DFT results

- Zr6TaHfSi8 (space group Pm): LDA volume 17 Å³/atom